DFT results

Sn0.53Zn0.47O1.53 glass; r2SCAN (remark: a learned potential made the glass); static relative permittivity 14.8
amorphous Hf62Zr25Si13 oxynitride with 14% N; r2SCAN (remark: a learned potential made the glass); static relative permittivity 18.7
AlYHfOxNy glass (Al:Y:Hf = 51:31:18, O:N = 76:24); r2SCAN (remark: a learned potential made the glass); static relative permittivity 14.7
Hf0.61Ti0.25Ta0.14O2.07 glass; r2SCAN (remark: a learned potential made the glass); static relative permittivity 21.9
Ag–Ga–Se glass (25 at.% Ag, 25 at.% Ga and 50 at.% Se); r2SCAN (remark: a learned potential made the glass); static relative permittivity 13.3
amorphous Ta78La13Al9 oxide; r2SCAN (remark: a learned potential made the glass); static relative permittivity 16.6
Ge0.13As0.26Se0.35S0.26 glass; r2SCAN (remark: a learned potential made the glass); static relative permittivity 9.69
Ge0.27As0.12Sb0.1Te0.51 glass; r2SCAN (remark: a learned potential made the glass); static relative permittivity 24.4